[PBEsol on rescaled r2SCAN geometries (VASP)] carbon in Fd-3m, As substituting for C at an intrinsic stacking fault (ISF) on (111), q = 0, with its own carrier (heavy-doping limit), referenced to the same site in the bulk (remark: not checked against measurements): site energy ΔE in a hexagonal (ABA) stacking environment, 0.3 Å from the central plane of the planar defect = -0.275 eV, site energy ΔE in a hexagonal (ABA) stacking environment, 1.8 Å from the central plane of the planar defect = -0.121 eV
[PBEsol on rescaled r2SCAN geometries (VASP)] boron monoarsenide in F-43m, O substituting for As at the (111) coherent twin boundary, rotational twin, q = +1, referenced to the corresponding bulk site on the polar fault's low-energy side (remark: not checked against measurements; uncertain by about 0.005 eV from the potential step across the fault): site energy at 1.1 Å from the fault center toward the cation face (hexagonal stacking) = -0.004 eV, relative energy of the site in a cubic-stacked layer 1.7 Å from the fault centre towards the anion-terminated face = 0.058 eV
[r2SCAN (VASP)] scandium trialuminide in Pm-3m, W substituting for Al at the (111) coherent twin boundary, mirror twin, relative to the corresponding bulk site (remark: not checked against measurements): E_site at d = 0.0 Å from the fault center (neighbors: 8 Al, 4 Sc) = -0.083 eV, E_site at d = 2.3 Å from the fault center (neighbors: 8 Al, 4 Sc) = -0.052 eV, E_site at d = 4.7 Å from the fault center (neighbors: 8 Al, 4 Sc) = 0.019 eV
[RPBE on rescaled r2SCAN geometries (VASP)] metallic silver in Fm-3m, Cd substituting for Ag at the (111) coherent twin boundary, bulk site taken as the zero of energy (remark: not checked against measurements): site energy ΔE in a hexagonal (ABA) stacking environment, 0.0 Å from the central plane of the planar defect = -0.009 eV, site energy ΔE in a cubic (ABC) stacking environment, 2.4 Å from the central plane of the planar defect = -0.003 eV